First-principles data

At the DFT (r2SCAN) level, Ca3La2 (R-3m) (at 2 GPa) shows a lattice parameter a of 3.737 Å, a c of 46.55 Å, a mass density of 3.521 g/cm³, a mean nearest-neighbor separation of 3.675 Å, a shortest bond length from Ca to its first coordination sphere of 3.737 Å and a maximum first-shell bond length around calcium of 3.839 Å.